Simulation summary

crystal & case & method & q_Bader of the reacting Mo atom at the transition state [e] & q_Bader of the reacting C atom at the transition state [e] & q_Bader of the reacting N atom at the transition state [e] \\
\hline
bare Mo(110) surface & reaction C4H10N* → C4H9* + HN* at a full inhibitor layer of butylamine (bound by BuNH2 → C4H10N* + ½ H2; 5.9 per nm²), 1.54 nm² surface unit cell & r2SCAN+rVV10 & 0.20 & -0.10 & -1.20 \\